Computed values

formula, space group, system, functional, result
ordered Ga0.125Al0.875N, Cm, "point defect Ir_Al, atomically ordered alloy, substitution at the 4b Wyckoff site, 4 neighbouring N atoms, average site–N distance 1.89 Å", HSE06, "shortest Ir–N separation, defect charge -1 2.10 Å; Δr(Ir) from the lattice site, q = -1 0.12 Å; shortest Ir–N separation, defect charge -2 1.99 Å; Δr(Ir) from the lattice site, q = -2 0.44 Å; shortest Ir–N separation, defect charge -3 2.07 Å; Δr(Ir) from the lattice site, q = -3 0.57 Å"
Si2CN4, Aea2, Ir on C's site, HSE06, "shortest Ir–N separation, defect charge -2 1.75 Å; Δr(Ir) from the lattice site, q = -2 1.17 Å; shortest Ir–N separation, defect charge -3 1.80 Å; Δr(Ir) from the lattice site, q = -3 1.09 Å; shortest Ir–C separation, defect charge -4 1.93 Å; Δr(Ir) from the lattice site, q = -4 1.79 Å"